DFT results

formula  space group  theory  ρ(300 K) for 8 nm × 8 nm wire [μΩ·cm]
Sc5PS4  Immm  PBEsol  28.7